Computed values

compound; space group; case; theory; result
GaPSc₂; Cmcm, #63; -1% biaxial strain parallel to (001); optPBE-vdW; V/N 19.4 A^3/atom
KNbS₃; R3̄, #148; -; MACE-MPA-0 (machine-learned potential); "elastic constant C44 4.18 GPa; isotropic Poisson ratio (VRH) 0.323; isotropic aggregate V_P 3.586 km s⁻¹; polycrystalline transverse sound velocity 1.832 km s⁻¹; Debye characteristic temperature from elastic data 204.0 K"
CoIrMoW; Pmmm, #47; (001) plane strained biaxially by +2.4%, remaining dimensions unchanged; HISS; calculated VBM–CBM gap 0.00 eV
KSrRhH6; F-43m; +3% biaxial strain in the (110) plane, other dimensions held; r²SCAN; calculated VBM–CBM gap 3.31 eV
C₃CaCd₂N₆; C2/m, #12; -; r²SCAN; "mean Cd–neighbor distance (6 nearest neighbors) 2.386 angstrom; mean Ca–neighbor distance (6 nearest neighbors) 2.446 angstrom"
MgZr3N; Pmmm; -; HSE06; formation energy per atom -0.77 eV atom⁻¹
ordered Hf₀.₅Zr₁.₅Zn; P4mm, #99; -; HSE06; lowest q = 0 optical phonon frequency ν_opt (minus sign if imaginary) 82.57 cm⁻¹
AcNaSe₂Sr₂Te₂; P2/m, #10; -; LAK; V/N 34.9 A^3/atom